Calculated properties

When Ca-W co-doped m-HfO2 (P21/c), 3.12 cat% Ca and 3.12 cat% W (zero pressure, one Hf30CaWO64 SQS) is calculated with DFT (LDA) (remark: not checked against measurements), the mean high-frequency relative permittivity is 5.06.
We ran DD-r2SCAN on C on O's site next to Ge on Ga's site in β-Ga2O3 (space group C2/m) (in its lowest form at each charge) (remark: not checked against measurements) and found that its lowest eigenvalue of the elastic dipole tensor in charge state +1, with the Fermi level at the VBM (positive for lattice expansion) is -7.4 eV, its elastic dipole P_mid (intermediate eigenvalue, positive for outward expansion of the crystal), charge +1, EF = VBM is 8.4 eV and its P_max(q = +1, EF = E_VBM), largest eigenvalue of the elastic dipole tensor (positive = expansion) is 10.3 eV.
We ran RPBE//r2SCAN+rVV10 on the etch step (*Ge)(*Si)GeF2 + HF(g) → (*Si)GeF3 + *GeH (HF breaking the Ge-Ge back bond; once the site has reacted with 1 F2) on dimerized Si0.5Ge0.5(100)-(2×1) with all dimer atoms singly capped by fluorine (Ge with initial-state bonds to F at 1.72 and 1.78 Å, to Si at 2.40 Å and to Ge at 2.43 Å, 2.43 Å bond cleaving, in a 1.22 nm² cell) (remark: not checked against measurements; one random arrangement of the alloy) and found that its ΔE_ads prior to reaction (< 0 when bound) is -0.09 eV and its energy change on forming the product from the separated reactants is 0.51 eV.
When the gas-phase dissociative electron attachment e⁻ + Ti(NCO)(NMe2)3 → Ti(NMe2)3 + NCO⁻ is calculated with r2SCAN-D4//ωB97X-D3(BJ) (remark: not checked against measurements), the thermodynamic threshold energy at 0 K is 1.67 eV.
We ran DFT-r2SCAN on a Re atom occupying a W lattice site paired with a H interstitial defect in 2H-tungsten diselenide (space group P63/mmc) (2H polytype, experimental lattice constants, charge state 0) and found that its average Bader charge of 4 Se atoms 2.2 Å from the defect center is -0.47 e, its average Bader charge of 2 W atoms 2.6 Å from the defect center is 1.17 e, its average Bader charge of 2 W atoms 3.4 Å from the defect center is 1.13 e, its average Bader charge of 2 Se atoms 3.4 Å from the defect center is -0.45 e, its average Bader charge of 2 Se atoms 3.5 Å from the defect center is -0.48 e and its average Bader charge of 2 W atoms 4.1 Å from the defect center is 1.08 e.
When BaF2 (barium fluoride) (space group Fm-3m) (cubic fluorite, shear plane (001), shear direction [110], all other σij = 0) is calculated with DFT-r2SCAN (remark: past the first instability in r2SCAN; on a coarse k-mesh that may miss the band edges), the Eg at σ_max(r2SCAN) is 7.18 eV.
We ran HSE06 on r2SCAN+rVV10 geometries on calcium and titanium co-doped AlN, hexagonal BN-like polymorph with planarity enforced, 16.7% and 16.7% of cation sites respectively (epitaxially strained to the (0001) plane of the wurtzite phase at -2% biaxial strain, single Al32Ca8Ti8N48 SQS) (remark: not checked against measurements) and found that its energy referenced to the wurtzite film is 479.7 meV per formula unit.
We ran DFT-r2SCAN on an extra Mn atom in organosilicate glass (SiCOH) with CH2 as a quarter of its bridges (in charge state 0, mean value across supercells) (remark: the glass is a bond-switching model) and found that its atoms-in-molecules charge of Mn in the pre-migration state is 1.21 e, its net spin moment at the initial site of the migration path is 5 μB, its distance from Mn to its nearest atom at the start of migration is 1.68 Å and its elastic strain energy of the glass network at the start of migration is 4.92 eV.
When gaseous GaCl2(OCH2CF3) (name: dichloro(2,2,2-trifluoroethoxo)gallium) is calculated with binary-encounter-Bethe (BEB) theory on Hartree-Fock orbitals with an ωB97M-V threshold (remark: not checked against measurements), the electron-impact TICS at 12 eV is 0.0617 Å².
We ran HSE06 on r2SCAN+rVV10 geometries on Pca2₁ HfO2 with Y on 6.25% and Mo on 3.12% of the cation sites (σ = 0, Hf29Y2MoO64 SQS (one configuration), lowest path found for P reversal of 32 f.u., no constraint on the path) (remark: not checked against measurements) and found that its ferroelectric switching barrier is 38.9 meV per formula unit.
When a nitrogen dangling bond with two Si neighbours and one Ga neighbour plus an added F atom, near the interface of Si3N4 grown on the polar faces of GaN (1.4 Å into amorphous Si3N4 from interface 1 (Ga face, (0001), of GaN)) is calculated with DFT-r2SCAN (remark: one site in one model; the site was built around H, so may be tight; a lower structure may be missing; not checked against measurements), the passivation reaction energy Er (products minus reactants) using F2 molecules as the reference, with the Fermi level halfway between the GaN band edges is -0.42 eV and the passivation reaction energy (negative if exothermic) from HF, releasing 1/2 H2, Fermi level at mid-gap of GaN is 2.40 eV.
We ran RPBE on r2SCAN geometries on the N PKA in Si3N4 (silicon nitride) (β-Si3N4-type, C3-axis site, 3 Si neighbours, 182-atom cell, 0 K, knock-on launched along four-index [-0.96 1 -0.04 0.97], 15° off the nearest bond, miss distance 0.5 Å to the Si atom 1.7 Å ahead, single run at 42.8 eV recoil energy) (remark: not checked against measurements) and found that its highest potential energy of any trajectory frame, referenced to the ideal crystal is 32.42 eV.
When the reaction Ni(Me-amd)2* → Ni(CH3NC(CH3)NCH2)(Me-amd)* + H* on Ni/Si-terminated NiSi(111) precovered with 3.9 I per nm² (1.54 nm² cell, Me-amd: N,N'-dimethylacetamidinate) is calculated with harmonic transition-state theory on rev-vdW-DF2 (remark: this method missed its lab check on clean surfaces' barriers; the barrier may be far too high, as the path may not begin at the reactant's lowest pose; the layer rearranges into a higher form than its reference, and a lower one may exist; may be too fast, as any rise to the separated fragments isn't counted), the log10 γ (reaction probability per gas-phase collision with the surface, no blocking by the layer, 300 °C) is 0.0.
When an H atom (neighbours In at 1.84 Å (which has 4 O), In at 2.10 Å (5 O); nearest O at 2.47 and 2.63 Å; H at 2.12 Å) at an O vacancy holding two H (charge 0; as two H on metals; the missing O was bonded to 3 In and 1 Zn; nearest metals Zn at 2.3 Å, In at 2.3 Å, In at 2.4 Å, In at 2.5 Å and In at 3.0 Å) in a-In–Ga–Zn–O with cation ratio In:Ga:Zn = 1:3:6 is calculated with DFT-r2SCAN (remark: such values missed their lab check, which had only other elements; a learned potential made the glass), the nuclear quadrupole coupling constant C_Q of ²H is 0.040 MHz and the ηQ is 0.63.
We ran PBEsol on HSE06 geometries on Cl on C's site next to interstitial F in 4H-SiC (space group P63mc) (4H polytype, charge -1, spin 1/2, on the hexagonal site of C, about C1 symmetry, nucleus: Si with 3 C at 1.83 to 1.84 Å, 1 Cl at 2.53 Å and 2 Si at 2.64 Å, with the most spin) (remark: the isotropic part lacks core polarization) and found that its ²⁹Si isotropic hyperfine coupling constant is -53.9 MHz and its anisotropic part b of the silicon-29 hyperfine interaction (where A∥ = a + 2b) is -34.5 MHz.
When a Cl atom (bonded to Ta of the surface; one of 3 alike) of reacted PCl3 (split into P (on N and Ta) and 3 × Cl (on Ta)) on bare cubic TaN(100), distorted (coverage 0.65 per nm²) is calculated with PBEsol ΔSCF on r2SCAN+rVV10 geometries (remark: its lab check passed, but had no case like this; the thin slab distorts; the surface is metastable, as it has a lower form; the slab is probably too thin, so it may be 0.4 eV off; other products may be lower), the Cl 2p3/2 core-level binding energy relative to EF (calibrated against one experimental peak) is 198.19 eV.
When a bilayer of WSiGeN4 (N-Si-N-W-N-Ge-N from the bottom) on MoSi2N4 in AbBcBbA CaAbAaC stacking (atomic planes listed from the bottom, A/B/C for anions, layers strained to share one in-plane unit cell) is calculated with HSE06 on r2SCAN+rVV10 geometries (remark: not checked against measurements), the calculated band gap is 1.7 eV.
We ran DFT-r2SCAN on a Be atom occupying a Ga lattice site paired with a Te atom occupying an As lattice site in CuAu-I ordered InGaAs2 ((001) layers occupied alternately by In and Ga (in practice a mostly random solid solution), charge q = 0) (remark: such values missed their lab check; one k-point can split like atoms by about 0.3 eV) and found that its ΔEB(As 3d) relative to the perfect crystal (initial state, mean of 2 atoms 2.9 Å from the defect centre) is -0.23 eV, its initial-state chemical shift of the arsenic 3d binding energy for one atom 3.0 Å from the centre of the defect, referenced to the perfect lattice is -0.24 eV, its ΔEB(As 3d) relative to the perfect crystal (initial state, mean of 2 atoms 4.3 Å from the defect centre) is 0.05 eV and its initial-state chemical shift of the arsenic 3d binding energy for one atom 5.6 Å from the centre of the defect, referenced to the perfect lattice is 0.09 eV.
We ran r2SCAN on HSE06 geometries on interstitial O paired with interstitial O in hexagonal lanthanum oxide (charge -1, spin 1/2, about C1 symmetry, nucleus: La with 7 O at 2.34 to 2.75 Å, 4.83 Å from the atom with the most spin) (remark: this charge is never the stable one) and found that its spin density integrated over the atom's Voronoi cell is 0.007 electrons.
We ran LAK ΔSCF on r2SCAN geometries on an In atom (with a share of the trapped electrons; neighbours O at 2.11, 2.11 and 2.24 Å; nearest metal In at 2.91 Å; 3.6 Å from the defect) at an O vacancy holding one H (charge -1; as H on metal; the missing O was bonded to 1 In and 2 Ga; nearest metals Ga at 1.9 Å, Ga at 1.9 Å, Zn at 3.0 Å, Ga at 3.1 Å and Ga at 3.2 Å) in a-In–Ga–Zn–O with cation ratio In:Ga:Zn = 1:2:1 (remark: not checked against measurements; a learned potential made the glass; it may ionize in a larger cell; metals trap two of the electrons, and in HSE06 such forms are almost never as stable as charge +1; includes a lasting rearrangement of the glass; without the cell's charged background, about 0.2 eV higher per unit of positive charge) and found that its In 3d core-level shift (CLS) from the mean In binding energy in the pristine film is -0.78 eV.
When heavily cadmium-doped BP (F-43m, 1.3×10²¹ dopant atoms/cm³ on 3.12% of the boron sites) (periodic charge-neutral doping, pristine r2SCAN lattice constants, SOC not included) is calculated with DFT-r2SCAN (remark: not checked against measurements; its carriers are neither clearly free nor bound; the valence band edge is ill-defined), the ΔE on doping of the lowest split VBM level is -0.718 eV, the VBM spectral weight (lowest split component) is 37 %, the change in energy with doping of the next-to-lowest level arising from valence band edge splitting is 0.482 eV and the second-lowest-sublevel spectral weight of the split valence band edge Ev is 59 %.
When the band of the bend of OH bonded to Hf and Si (mixed with the bend of OH bonded to Hf; Hf-O stretch of OH bonded to Hf; the lower in wavenumber of 2 such; 2 modes per cell) at the reacting site before the step Hf-O-H* + SiMe3(NMe2) → Hf-O-SiMe3* + HNMe2 (earlier: HfCl4 binds at O-H and loses Cl as HCl, then H2O replaces the grafted group's Cl with OH, releasing HCl (three times)) on low-cristobalite SiO2(101) (single-silanol coverage: 4.9 nm⁻²) (1.6 nm² supercell) is calculated with rev-vdW-DF2 (remark: such values missed their lab check in r2SCAN+rVV10; less sure, as it couples to atoms that were held), the intensity-weighted mean harmonic frequency is 517 cm-1.
When decohesion at a (10-10) layer of carbon atoms substituting for aluminum in AlN (aluminum nitride) (space group P63mc) (wurtzite, 1.62 C atoms/nm² (1 per 4 primitive surface cells), charge-neutral supercell, cleaved across an interlayer spacing of 1.79 Å, both faces terminated by Al and N) is calculated with DFT-r2SCAN (remark: on a k-mesh that may miss the band edges), the calculated band gap at a rigid opening of 0.25 Å is 1.69 eV, the calculated band gap at a rigid opening of 0.41 Å is 1.22 eV, the calculated band gap at a rigid opening of 0.45 Å is 1.08 eV, the calculated band gap at a rigid opening of 0.65 Å is 0.81 eV, the calculated band gap at a rigid opening of 0.9 Å is 1.28 eV and the calculated band gap at a rigid opening of 1.4 Å is 1.50 eV.
We ran r2SCAN+rVV10 on a Hf atom occupying an Al lattice site in GaAlSb2 (space group P-4m2) (ordered alloy) and found that its QTAIM charge of the Hf atom with the defect in the +1 charge state is 1.60 e and its QTAIM charge of the Hf atom with the defect in the 0 charge state is 1.46 e.